Q: What does DFT (PBE) give for the HO–Si(O)–NH–Si–NH2 dimer under +1% strain?
A: The strain and crowding energy is 0.29 eV per dimer and the ionisation energy is 4.47 eV.

Task: estimate the DFT (r2SCAN) result for NiNdSi [I41md, tetragonal] (remark: 4f moments left out).
Answer: magnetic moment 0.00 μB per atom

Task: estimate the r2SCAN+rVV10 result for a ZnScAsO(0001) slab [R-3m, rhombohedral].
Answer: semilocal ionisation energy 3.32 eV and semilocal electron affinity 2.89 eV

Q: What does DFT (PBEsol) give for (110)-oriented GaP covered with 2-plane Si, then As, then Al?
A: The log10 of the density of mid-gap states is 13.50 per eV and cm² and the work of separation is 1.31 J/m².

Task: estimate the PBE surface energies in the Wulff construction result for TaMo (B2) at molybdenum richness 0.5.
Answer: share of {100} facets 9.11 %

Task: estimate the DFT (r2SCAN) result for Al7Ho2KC7 [P-6m2, hexagonal].
Answer: density 4.74 g/cm³ and energy above competing phases 49 meV/atom

Q: What does r2SCAN+rVV10 give for an AlCdAsSe(01-18) slab [R3m, rhombohedral]?
A: The surface energy is 0.71 J/m².

Q: What does r2SCAN+rVV10 give for CdTl2Cl4 [Cmce, orthorhombic]?
A: The volume is 29.4 Å³ per atom.

Q: What does r2SCAN+rVV10 give for Ni2SrGe2 [I4/mmm, tetragonal]?
A: The volume is 17.5 Å³ per atom.

Q: What does DFT (r2SCAN) give for Rh7Sr3Li2 [R-3m, rhombohedral]?
A: The volume is 18.1 Å³ per atom.

Task: estimate the DFT (PBE) result for TiRu (B2) at ruthenium richness 0.73.
Answer: mean work function 3.99 eV

Q: What does r2SCAN+rVV10 give for the (21-30) surface of CuH [P63mc]?
A: The surface energy is 0.75 J/m².